BiF3 (Pnma)
functional: r²SCAN
crystal elongation from the Wulff construction: 1.017
flatness of the Wulff construction: 1.12
fractional area of the dominant set of symmetry-equivalent faces on the Wulff polyhedron: 33 %
⟨γ⟩_Wulff: 0.46 J m-2
energy of formation of a 5 nm nanocrystal: -2.562 eV per atom
sphericity Ψ of the equilibrium particle shape: 0.95